DFT results

According to r2SCAN+rVV10//rev-vdW-DF2, SiH₃SiH₂SiH₂ on Ni/Si-terminated NiSi(111) (remark: the same calculation in rev-vdW-DF2 missed its lab check) has an energy of formation from SiH₄(g) and H₂(g) of -1.17 eV.

According to r2SCAN, an O atom (bonded to 2 In and 2 Zn; 2.68 Å from the defect) at an O vacancy (charge 0; the missing O was bonded to 2 In and 1 Zn; nearest metals In at 1.7 Å, Zn at 2.0 Å, In at 2.2 Å, In at 3.1 Å and Zn at 3.8 Å) in amorphous In-Zn-O with In:Zn = 1:1 (remark: not checked against measurements; a learned potential made the glass; with the core hole its sign may differ) has an initial-state chemical shift of the O 1s binding energy from its mean in the defect-free film of -0.22 eV and an initial-state O 1s core-level binding energy shift relative to the same atom in the defect-free structure of 0.23 eV.

According to r2SCAN+rVV10, Mg3/Cu(111) (most stable flat-lying geometry) has a minimum Mg–Mg distance within the cluster of 3.08 Å, a shortest distance to a surface Cu atom of 2.49 Å, a qB(cluster) of 2.76 e, a net spin magnetisation of the cluster by Hirshfeld partitioning of 0.0 μB and a metal–support adhesion energy of the whole cluster, with the free cluster held in its adsorbed shape (positive if bound) of 5.42 eV.

At the ωB97M-V//ωB97X-D3(BJ) level, the dissociation of ZrCl₄(C₂H₄) into ZrCl₃(C₂H₄) and Cl in the gas phase (remark: not checked against measurements) shows a 0 K bond dissociation energy of 4.03 eV.

According to r2SCAN, an O atom (bonded to 2 In, 1 Ga and 1 Zn; 3.09 Å from the defect) at an O vacancy (charge 0; the missing O was bonded to 3 In and 1 Ga; nearest metals In at 2.0 Å, In at 2.1 Å, In at 2.3 Å, Ga at 2.6 Å and In at 3.5 Å) in amorphous In-Ga-Zn oxide (In:Ga:Zn = 5:1:3) (remark: not checked against measurements; a learned potential made the glass; it may ionize in a larger cell; with the core hole its sign may differ) has an initial-state chemical shift of the O 1s binding energy from its mean in the defect-free film of -0.03 eV and an initial-state O 1s core-level binding energy shift relative to the same atom in the defect-free structure of -0.07 eV.

According to harmonic transition-state theory on RPBE//rev-vdW-DF2, the reaction Ti(NH2)Br2* → Ti(HBr)(NH)Br* on N/Ti-terminated TiN(100) (remark: probably too high; only an estimate, as no saddle converged) has a log₁₀ of the forward rate constant kf (s⁻¹) at 200 °C of -11.8, a log₁₀ of the forward rate constant kf (s⁻¹) at 300 °C of -7.1, a log₁₀ of the forward rate constant kf (s⁻¹) at 400 °C of -3.8 and a 300 °C reverse rate constant, log10(k/s⁻¹) of 10.6.

At the RPBE//r2SCAN+rVV10 level, the etch step (*Si)(*SiH)2SiH + HCl(g) → (*Si)(*SiH)2SiCl + H2(g) (HCl replacing H) on Si(110), with one H on each top Si atom (1.25 nm² cell) (remark: r2SCAN+rVV10 missed its lab check on barriers; includes a rearrangement after desorption) shows an overall reaction barrier, taken as the greatest climb from any state to a later one on the energy profile including desorption of 1.52 eV.

At the PBEsol level, the band of the Si-O stretch of OH bonded to Si (mixed with the motion of the slab's own bonds; 4 modes per cell) on α-cristobalite SiO2(101) with 2.4 OSiMe3 and 2.4 OH per nm² (1.6 nm² cell) (remark: such values missed their lab check in r2SCAN+rVV10; one of several forms of this termination) shows an intensity-weighted mean harmonic frequency of 940 cm^-1.

At the transition-state theory on r2SCAN+rVV10 (no better than guessing on published processes) level, the initial uptake of bis(cyclopentadienyl)cobalt after the inhibitor aniline (100 Pa; a layer with a one-molecule gap in each cell wherever it stays) on clean cobalt (0001) versus OH-terminated amorphous SiO₂ (4.1 OH/nm²) (precursor gas at 10 Pa) (remark: this method missed its lab check on sticking probabilities; first steps on ideal surfaces, not a film's selectivity; one patch of a glass that a learned potential made; the slab has a lower form; this approach missed its lab check on selectivity; uptake on Co(0001) is rough) shows a log10 of the uptake rate ratio of Co(0001) to SiO₂ at 150 °C of 5.8, a log10 of the uptake rate ratio of Co(0001) to SiO₂ at 250 °C of 5.3 and a log10 of the uptake rate ratio of Co(0001) to SiO₂ at 350 °C of 5.0.

According to r2SCAN, the Σ43 (761)[-111] symmetric tilt grain boundary in fcc Ir (remark: this method missed its lab check) has a grain boundary energy per unit area of 1.701 J/m² and a ΔV/A of 0.29 Å.

At the ωB97M-V/C-PCM//B3LYP-D4 level, the wet-etch step in which aqueous OH⁻ breaks the Si-O bond of the SiO₂ cluster model SiF₃-OSi(OH)₃ (3 additional explicit H₂O, etchant at 1 mol L⁻¹, associative reaction path) (remark: this method missed its lab check; the vibrations don't confirm a saddle) shows a ΔG at 25 °C from the separated reactants to the first transition state (Si–O bond formation with hydrogen transfer) of -22.8 kJ mol⁻¹.

At the ωB97M-V//ωB97X-D3(BJ) level, the gas-phase ion-pair formation e⁻ + Rh(CNMe) → Rh⁺ + CNMe⁻ (as loosely held pieces) + e⁻ (CNMe: methyl isocyanide) (remark: not checked against measurements; an atom's spin-orbit lowering may be too small) shows a thermochemical threshold at 0 K of 9.45 eV.